Calculated properties

crystal & theory & result \\
\hline
In$_{0.5}$Al$_{0.1875}$Ga$_{0.3125}$As/Al$_{0.125}$Ga$_{0.875}$As$_{0.0625}$Sb$_{0.9375}$ heterojunction on a (001) InP substrate & HSE06 + SOC & electron barrier from the first layer into the second 0.661 eV; hole barrier from the first layer into the second -0.832 eV; calculated first layer's gap 0.931 eV; calculated second layer's gap 0.760 eV \\
trigonal SiO$_2$ (10-11) on a monoclinic LaNbO$_4$ (110) substrate, fit 2 & r2SCAN+rVV10 with HSE06 band edges & valence offset (film less substrate) -1.47 eV; conduction offset (film less substrate) 1.13 eV \\